formula & space group & case & method & remark & result \\
\hline
adsorbate-free Mo(110) & - & C atom (in CH3; bonded to 3 H, and to 3 Mo of the surface) of reacted SiMe3F (split into C2H6FSi (on Mo) and CH3 (on Mo)), coverage 0.89 per nm² & PBEsol ΔSCF on r2SCAN+rVV10 geometries & not checked against measurements; other products may be lower & core-level C 1s binding-energy shift (relative to C bonded to 3 H and Si in gaseous SiMe3F, after adding the adsorbate-free surface's work function) -1.16 eV \\
pristine NiAl(110) & - & O atom (bonded to W, and to Al of the surface) of intact adsorbed WOCl4, coverage 1.08 per nm² & r2SCAN ΔSCF on r2SCAN+rVV10 geometries & its lab check passed, but had no case like this; partly dissociated, with a bond stretched by over 18% & O 1s binding energy (referenced to the Fermi level, calibrated to one measured line) 530.49 eV \\
gas-phase abstraction TaH3Cp2 + Cl → TaH2Cp2 + HCl & - & - & r2SCAN-D4//ωB97X-D3(BJ) & the same calculation in ωB97M-V missed its lab check on transition metals' reaction enthalpies; strong spin-orbit coupling is left out & heat of reaction ΔH at 298 K -168.0 kJ/mol \\
wurtzite AlN with Y on 8.33% of the cation sites & - & (0001) film at +3% biaxial strain, one quasi-random Al44Y4N48 cell, lowest unconstrained path found for polarization reversal in 48 formula units & r²SCAN & not checked against measurements & polarisation switching barrier 59.7 meV per formula unit \\
CoCp(CO)2 adsorbed on Co/Si-terminated CoSi(100) precovered with 1.9 (Cp) per nm² & - & 1.56 nm² cell & rev-vdW-DF2 & an adsorbed state may be short-lived & shortest Co–Si bond length between adsorbate and surface 2.32 angstrom; nearest-neighbour distance from adsorbate Co to surface Co 2.59 angstrom; shortest C–Co bond length between adsorbate and surface 1.84 angstrom; shortest C–Si bond length between adsorbate and surface 2.13 angstrom; shortest O–Co bond length between adsorbate and surface 2.08 angstrom; largest Co-C bond length inside the adsorbate 2.14 angstrom \\
tungsten mononitride (WN) & Pm-3m & Hf_W & optB86b-vdW on r2SCAN geometries & not checked against measurements & dissolution energy of Hf with elemental bulk Hf and W as reference states -0.99 eV \\
ScF3(100) (6-fold coordinated site) & - & reaction Sc* + 3 F* + Si(CH3)3(OCH3)(g) → Sc vacancy + ScF2(OCH3)(g) + SiF(CH3)3(g) at a top Sc atom (originally bonded to 6 F), 1.62 nm² cell & r2SCAN+rVV10 & this method missed its lab check on which materials etch; includes a rearrangement of the surface; the vacancy's form may be peculiar to r2SCAN+rVV10 & ΔE_rxn per atom removed (overall reaction) 4.52 eV \\
c-boron nitride & - & B_N, charge +4, C3v symmetry & PBEsol at r2SCAN's lattice & - & interatomic distance d_B–N from the defect B, averaged over 3 adjacent N atoms 1.582 angstrom \\
rhodium (Rh) & Fm-3m & cleavage along a (111) plane doped with Ti at Rh sites, 4.0 Ti per nm² or 1 per 4 primitive cells of the plane, neutral cell, cut between atomic planes 2.19 Å apart & PBEsol on rescaled r2SCAN geometries & not checked against measurements; may be of another magnetic state & relaxed W_sep (total for the two surfaces) 5.08 J/m2 \\
intermetallic IrAl & Pm-3m & rhenium diffusion via vacancies, on Al's site, paired with a vacancy of Al & r²SCAN & - & Bader atomic charge of rhenium in the transition-state configuration -1.74 e; m_Re at the TS 0 μB; saddle-point relaxation volume 5.0 Å^3; d_min(Re-Al) at the TS 2.34 angstrom; d_min(Re-Ir) at the TS 2.48 angstrom \\
O-deficient site (V_O) with added H close to the a-HfO2/a-Al2O3 interface & - & 0.9 Å into the amorphous Al2O3 from interface 1 & TASK & one site in one model; a metastable level in HSE06; the passivant doesn't stay bonded at the defect; a nearby site is lower; a lower state of another sort isn't counted; includes a wider rearrangement of the stack; its depth differs with its charge; the same calculation in HSE06 missed its lab check & (+3/+2) charge transition level above the a-HfO2 VBM 3.63 eV \\
zb-ZnS(110) with one H2S per outermost Zn, 1/3 dissociated into SH + H & - & N atom (in C6H7N; bonded to 2 H and C, and to Zn of the surface; donating an H bond to S) of reacted aniline (bonded to the surface, from which H2S came loose), coverage 0.82 per nm² & r2SCAN ΔSCF on r2SCAN+rVV10 geometries & not checked against measurements; the surface is metastable, as it has a lower form; other products may be lower & N 1s binding energy shift relative to N bonded to 2 H and C in gas-phase aniline -0.54 eV; initial-state part of the N 1s shift (relative to N bonded to 2 H and C in gaseous aniline) 1.33 eV; final-state (screening) part of the N 1s shift (relative to N bonded to 2 H and C in gaseous aniline) -1.87 eV \\
near-interfacial In DB backed by one O and two As in the HfO2/InAs(001) heterostructure (In-terminated substrate) & - & 0.3 Å into the InAs from interface 1, the upper cation-terminated (001) face of InAs against HfO2, total charge +1, reaction: In-H → bare In + H in a nearby bond & HISS & one path at one site in one model; the bonds that change differ from those named; an end point may not be fully relaxed; not checked against measurements & back-reaction barrier, Eb,rev 0.33 eV \\
amorphous In-Zn oxide (In:Zn = 1:1) & - & In atom (neighbours O at 2.08, 2.11, 2.27, 2.28, 2.28 and 2.39 Å; nearest metal Zn at 3.12 Å; 3.11 Å from the defect) at interstitial H (charge +1; as a hydroxyl; nearest metals Zn at 2.5 Å, In at 2.6 Å, In at 2.6 Å, In at 2.7 Å and In at 3.1 Å) & HSE06 ΔSCF on r2SCAN geometries & not checked against measurements; a learned potential made the glass; includes a lasting rearrangement of the glass; without the cell's charged background, about 0.2 eV higher per unit of positive charge & ΔBE(In 3d) relative to the In mean in the defect-free film 0.31 eV \\
a-GaZnO (Ga:Zn = 2:1) & - & O atom (bonded to 1 Ga and 2 Zn; 3.82 Å from the defect) at an O vacancy (charge 0; the missing O was bonded to 3 Ga; nearest metals Ga at 1.6 Å, Ga at 1.7 Å, Zn at 3.4 Å, Zn at 3.4 Å and Ga at 3.5 Å) & HSE06 on r2SCAN geometries & such values missed their lab check; a learned potential made the glass; includes a lasting rearrangement of the glass & ¹⁷O quadrupolar coupling constant C_Q 5.65 MHz \\
amorphous In-Ga-Zn oxide (In:Ga:Zn = 2:3:1) & - & Ga atom (bonded to 4 O; to 5 O without the defect; 2.40 Å from the defect) at an O vacancy holding one H (charge +1; as H on metal; the missing O was bonded to 3 In and 1 Ga; nearest metals In at 2.3 Å, In at 2.4 Å, Ga at 2.4 Å, In at 2.5 Å and Ga at 2.8 Å) & r²SCAN & such values missed their lab check; a learned potential made the glass & ⁷¹Ga QCC (C_Q) 12.9 MHz; asymmetry parameter of the nuclear quadrupole interaction 0.58 \\
initially clean Si(100)-p(2×2) (asymmetric dimers) with 8.5 Cl/nm² added & - & recoil ejection of Cl from the surface, kick along the outward normal to the Cl atom, which has 1 Cl-Si bond to the surface and is outermost, 1.18 nm² cell at 0 K, one trajectory after a recoil of 4.509 eV, the departing fragment being the kicked atoms with any ligands that hung on them, less any that have broken away & r2SCAN molecular dynamics & may be off, as the trajectory didn't conserve energy well & inward force on the departing fragment at 306.46 fs 2.09 eV/Å \\
a-GaZnO (Ga:Zn = 5:1) & - & Ga atom (bonded to 5 O; 3.82 Å from the defect) at interstitial H (charge -1; as a hydroxyl; nearest metals Zn at 2.5 Å, Ga at 2.5 Å, Ga at 2.5 Å, Ga at 2.6 Å and Ga at 2.8 Å) & r²SCAN & not checked against measurements; a learned potential made the glass; metals trap two of the electrons; includes a lasting rearrangement of the glass; without the cell's charged background, about 0.2 eV higher per unit of positive charge; with the core hole its sign may differ & ΔEB(Ga 1s, initial state) with respect to the pristine-film Ga average 0.04 eV; initial-state Ga 1s core-level shift (CLS) from the same atom's binding energy in the pristine structure 0.17 eV \\
atomic H adsorbed on Ir(211) precovered with 2.2 (MeCp) per nm² & - & 1.82 nm² cell & r2SCAN+rVV10//rev-vdW-DF2 & the same calculation in rev-vdW-DF2 missed its lab check on clean surfaces & E_f [reference species: H2(g)] -0.68 eV \\
clean NiSi(010) surface (indexed in Pnma with b as the shortest axis) & - & Cl atom (bonded to P, and to Ni of the surface; one of 2 alike) of intact adsorbed PCl3, coverage 0.89 per nm² & RPBE ΔSCF on r2SCAN+rVV10 geometries & its lab check passed, but had no case like this; the thin slab distorts; the surface is metastable, as it has a lower form; at best metastable, as a reacted form is lower & Cl 2p3/2 binding energy (referenced to the Fermi level, calibrated to one measured line) 198.39 eV \\
hydroxylated anatase TiO2(001) slab with 4.7 terminally bound OH per nm² of surface & - & C atom (in CH3O3S; bonded to 3 H and S) of reacted MeSO3H (split into CH3O3S (on Ti) and H (on O)), coverage 0.78 per nm² & r2SCAN+rVV10 & the real surface's full reconstruction is left out; other products may be lower & carbon–hydrogen bond length 1.09 angstrom; carbon–sulfur bond length 1.76 angstrom; perpendicular height above the outermost heavy atom of the adsorbate-free substrate 2.7 angstrom \\
HfZrO4 & Pc & Al on Hf's site next to Sc on Hf's site, polar orthorhombic phase, Hf and Zr in alternate (001) planes, charge -1, spin 1/2, about C1 symmetry, nucleus: Al with 6 O at 1.91 to 2.01 Å, part of the defect, 1.91 Å from the atom with the most spin & PBEsol on HSE06 geometries & this charge is never the stable one; the isotropic part lacks core polarization & isotropic component of the aluminum-27 hyperfine interaction -25.5 MHz; ²⁷Al dipolar hyperfine coupling b (A∥ = a_iso + 2b) 0.89 MHz \\
a-GaZnO (Ga:Zn = 1:1) & - & O atom (bonded to 2 Ga and 1 Zn; 2.78 Å from the defect) at an O vacancy holding two H (charge 0; as two H on metals; the missing O was bonded to 2 Ga and 1 Zn; nearest metals Ga at 1.8 Å, Ga at 1.9 Å, Zn at 2.4 Å, Zn at 2.6 Å and Ga at 3.4 Å) & HSE06 on r2SCAN geometries & such values missed their lab check; a learned potential made the glass; includes a lasting rearrangement of the glass & ¹⁷O quadrupolar coupling constant C_Q 4.10 MHz \\
amorphous In-Ga-Zn oxide (In:Ga:Zn = 3:1:1) & - & O atom (neighbours Ga at 1.88 Å (which has 5 O), Zn at 1.95 Å (4 O), In at 2.11 Å (6 O); 2.21 Å from the defect) at an O vacancy (charge +2; the missing O was bonded to 1 In and 2 Ga; nearest metals Ga at 2.1 Å, Ga at 2.2 Å, In at 2.8 Å, In at 3.4 Å and In at 3.5 Å) & r²SCAN & such values missed their lab check; a learned potential made the glass & ¹⁷O quadrupolar coupling constant C_Q -3.04 MHz; asymmetry parameter of the nuclear quadrupole interaction 0.77 \\
interstitial H near the amorphous Al2O3/β-Ga2O3(-201) interface & - & 4.2 Å into the amorphous Al2O3 from interface 2, bonded to 1 O at charge +1, bonded to 2 Al at charge -1, Fermi level at the VBM of β-Ga2O3, against H2 molecules & HISS & one site in one model; its depth differs with its charge; not checked against measurements & formation energy (q = -1) 6.63 eV \\
antiparallel bilayer of GaSe-type InS on SnSe2 sliding from AbC AccA to AbC BaaB stacking & - & sites lettered from the bottom, anions in capitals, strained to a common lattice & optB86b-vdW & not checked against measurements; sensitive to the choice of valence shells & interlayer binding energy (in AbC AccA stacking) 19.30 meV/Å²; ΔEs per unit cell, starting from AbC AccA stacking 18.81 meV per unit cell; ΔE/A for sliding out of AbC AccA stacking 1.466 meV Å⁻²; sliding energy barrier per cell from AbC BaaB stacking 15.29 meV per unit cell; theoretical interfacial shear strength for sliding out of AbC AccA stacking 306 MPa \\
Pt2Al3 & P-3m1 & free-standing 3.11 nm thick (0001) film, 30 atomic layers, both faces Al-terminated and cut 0.97 Å above the next Pt layer, 300 K, current along [11-20] & PBEsol + non-self-consistent spin-orbit coupling on rescaled r2SCAN geometries & not checked against measurements & ballistic conductance per unit width 19.0 G₀/nm; Sharvin conductance per unit area 0.474 ×10¹⁵ S/m²; ballistic conductance per unit area relative to bulk 0.992; σ/σ_bulk (same constant τ) 0.928 \\
cubic yttrium oxide & Ia-3 & Ti_Y, on the Y site with 6 O neighbours at a mean 2.28 Å, net spin 1 μB at charge +2 and 0 μB at charge +1, in a metastable form at charge +1 & r²SCAN & one charge would lose its carrier to a band & offset ΔQ of the potential energy curve minima for charge states +2 and +1 3.16 amu^½ Å; maximum atomic displacement between charge states +2 and +1 0.43 angstrom \\
Ti vacancy in a stack of amorphous HfO2 and amorphous SiO2 between TiN(001) electrodes with 1.7 more O per nm² & - & 4.2 Å inside the electrode from interface 1 (with the amorphous HfO2), at a site bonded to 6 N, 8.6×10¹³ per cm² & r²SCAN & one site in one model & minimum N-N distance across the vacant site 3.08 angstrom \\
a-InZnO (In:Zn = 1:2) & - & O atom (neighbours Zn at 1.94 Å (which has 5 O), In at 2.08 Å (6 O), In at 2.08 Å (5 O); 3.18 Å from the defect) at an O vacancy holding one H (charge -1; as H on metal; the missing O was bonded to 3 Zn; nearest metals Zn at 1.7 Å, Zn at 1.7 Å, Zn at 2.8 Å, Zn at 3.1 Å and In at 3.1 Å) & r²SCAN & not checked against measurements; a learned potential made the glass; it may ionize in a larger cell; metals trap two of the electrons, and in HSE06 such forms are almost never as stable as charge +1; includes a lasting rearrangement of the glass; without the cell's charged background, about 0.2 eV higher per unit of positive charge; with the core hole its sign may differ & ΔEB(O 1s, initial state) with respect to the pristine-film O average -0.62 eV; initial-state O 1s core-level shift (CLS) from the same atom's binding energy in the pristine structure -0.96 eV \\
amorphous SiBCN containing 8 atomic percent hydrogen (modeled as Si28B24N54C8H10) & - & reaction Si-N + CH3OH → Si-OCH3 + H-N of one molecule with one Si-N bond, at one 1.77 Å bond picked for a low transition state, with the attacked Si bonded to 3 N and 1 C, and the leaving N to 1 H, 1 B and 1 Si at angles of 108° and 146° to the bond & PBE0-D3(BJ) on r2SCAN+rVV10 geometries & the same calculation in r2SCAN+rVV10 missed its lab check on reaction energies; the glass is a bond-switching model; other bonds change too; this glass's gap and easiest reactions may be those of defects & ΔEr with respect to the isolated gas molecule and the empty glass host (exothermic if < 0) -1.77 eV \\
a shorted capacitor of polar (Pca21) Hf0.5Zr0.5O2 (001) between Ti-ended TiN(111) electrodes & - & 8 cation planes thick, ordered alloy, rock-salt TiN strained to fit the film, abrupt single-domain model, polarization counted from cubic fluorite, polarized from bottom to top, with one added H atom between cation planes 3 and 4 from the bottom, one per 79 Å², neutral cell & LDA on r2SCAN+rVV10 geometries & not checked against measurements; the film became distorted at an interface & formation energy of the inserted hydrogen atom relative to H2 at 0 K, uncorrected 1.57 eV \\